Computed values

Fr<sub>2</sub>RbAs (P6<sub>3</sub>/mmc) by hybrid DFT (HSE06) → computed minimum vertical gap between the valence and conduction bands 0.37 eV, computed electronic band gap E<sub>g</sub> with SOC included 0.14 eV, computed minimum vertical band gap in the presence of SOC 0.28 eV
CsLi<sub>2</sub>P (Pmmn) by hybrid DFT (HSE06) → computed minimum vertical gap between the valence and conduction bands 1.65 eV, computed electronic band gap E<sub>g</sub> with SOC included 1.65 eV
Zn<sub>3</sub>Ni<sub>2</sub>Mn<sub>4</sub>O<sub>12</sub> (C2/c) by hybrid DFT (HSE06) → computed minimum vertical gap between the valence and conduction bands 1.91 eV
CsCo<sub>2</sub>ScCl<sub>8</sub> (C2/m) by hybrid DFT (HSE06) → computed minimum vertical gap between the valence and conduction bands 4.26 eV